At the r2SCAN level, Fe2S3Tl (space group P21/m) shows a largest magnetic moment from the spin density integrated over an atomic sphere of 3.07 μB and an energy difference E_non-AM − EAM between the most stable non-altermagnetic and altermagnetic orders of -1.0 meV per magnetic atom.
According to r2SCAN+U, BaMn(CO3)2 (space group R-3) has a largest magnetic moment from the spin density integrated over an atomic sphere of 4.27 μB.
According to r2SCAN, AuInTi2 (space group P4/mmm) has a largest magnetic moment from the spin density integrated over an atomic sphere of 0.85 μB.
According to r2SCAN, Ti6ZnIn3 (space group P21/m) has a largest magnetic moment from the spin density integrated over an atomic sphere of 1.20 μB.
According to r2SCAN+U, CrKO6U (space group P21/c) has a largest magnetic moment from the spin density integrated over an atomic sphere of 0.80 μB, an average spin splitting within 1 eV below the valence band maximum of 0.011 eV, a splitting between spin-up and spin-down bands averaged over the bottom 1 eV of empty states of 0.008 eV and an energy difference E_non-AM − EAM between the most stable non-altermagnetic and altermagnetic orders of 0.0 meV per magnetic atom.
According to r2SCAN, Rh2Si2U (space group I4/mmm) has a largest magnetic moment from the spin density integrated over an atomic sphere of 2.32 μB. In experiments on it, the ordered moment is 1.95 μB (ThCr2Si2 type, for U).
At the r2SCAN level, Cm2ReO5 (space group I4/m) shows a largest magnetic moment from the spin density integrated over an atomic sphere of 6.40 μB and an energy difference E_non-AM − EAM between the most stable non-altermagnetic and altermagnetic orders of -3.3 meV per magnetic atom.
At the r2SCAN level, RbKPt2O4 (space group Amm2) shows a largest magnetic moment from the spin density integrated over an atomic sphere of 0.39 μB.
According to r2SCAN+rVV10, Se6UZr2 (space group P-31m) has a largest magnetic moment from the spin density integrated over an atomic sphere of 1.90 μB.
At the r2SCAN+U level, AgCu3F12K4 (space group I4/mmm) shows a largest magnetic moment from the spin density integrated over an atomic sphere of 0.89 μB.
According to r2SCAN, Al5NiRh6 (space group Cmmm) has a largest magnetic moment from the spin density integrated over an atomic sphere of 1.06 μB.
According to r2SCAN+U, F5MgNi (space group C2/c) has a largest magnetic moment from the spin density integrated over an atomic sphere of 0.91 μB, an average spin splitting within 1 eV below the valence band maximum of 0.029 eV, a splitting between spin-up and spin-down bands averaged over the bottom 1 eV of empty states of 0.062 eV and an energy difference E_non-AM − EAM between the most stable non-altermagnetic and altermagnetic orders of 0.0 meV per magnetic atom.
At the r2SCAN+rVV10 level, Rb2S3U (space group C2/m) shows a largest magnetic moment from the spin density integrated over an atomic sphere of 1.97 μB.
At the r2SCAN+U level, Fe4O5F3 (space group Pc) shows a largest magnetic moment from the spin density integrated over an atomic sphere of 3.92 μB and an energy difference E_non-AM − EAM between the most stable non-altermagnetic and altermagnetic orders of -8.6 meV per magnetic atom.
According to r2SCAN, CrMgPd6 (space group P4/mmm) has a largest magnetic moment from the spin density integrated over an atomic sphere of 3.36 μB.
At the r2SCAN level, CoPdV2 (space group P4/mmm) shows a largest magnetic moment from the spin density integrated over an atomic sphere of 1.31 μB.